Within HSE06 on r²SCAN geometries, an O atom (bonded to 1 In, 1 Ga and 1 Zn at 1.82 to 2.09 Å) (the lower in coupling of 2 such) in amorphous InGaZnO4 of low density (5.24 g/cm³) (defect-free, quenched sample 5) (remark: such values missed their lab check; a learned potential made the glass) is found to have a ¹⁷O QCC (C_Q) of 4.70 MHz.